{"compound": "adsorbate-free monoclinic HfO2(-111) surface", "system": "ordered monolayer of the carboxylic acid C5H10O2 (R-COOH → RCOO* + H*, R = butyl, H* on a surface anion), 2.29 molecules per nm², 1 per cell", "method": "rev-vdW-DF2", "number of gauche bonds in the tails [per cell]": 0, "mean number of bonds to the surface [per molecule]": 2, "mean bond length from the molecule's O to the surface's Hf [Å]": 2.19}